Calculated properties

monoclinic HfO2 in P21/c, Br on O's site, charge +2, spin 1/2, on the O site with 3 Hf at a mean 2.08 Å, about C1 symmetry, nucleus: O with 3 Hf at 2.09 to 2.16 Å, 4.42 Å from the atom with the most spin / DD-PBE0 on HSE06 geometries (remark: this charge is never the stable one) / isotropic ¹⁷O hyperfine coupling a -4.60 MHz / axial ¹⁷O hyperfine coupling b (A∥ = a + 2b) -4.46 MHz / quadrupole coupling eQVzz/h of ¹⁷O -1.51 MHz / net spin on the atom (in its Voronoi cell) 0.026 electrons